First-principles data

PET-OMAD-S (machine-learned potential) predicts that Rh2Cu3Pt3 (C222) has a wavenumber of the lowest-lying optical phonon at the Brillouin zone centre (negative if imaginary) of 85.48 1/cm.